Formula & Theory & Adsorbate net charge from Bader charge analysis [e] & Adsorbate-induced work function change, one adsorbate per 1.11 nm² [eV] & top harmonic vibrational frequency of the adsorbed species [cm-1] \\
\hline
SiH$_2$OC(CH$_3$)(CHC(CH$_3$)(O)) adsorbed on the Mo (321) facet & rev-vdW-DF2 & -1.88 & -0.18 & 3026 \\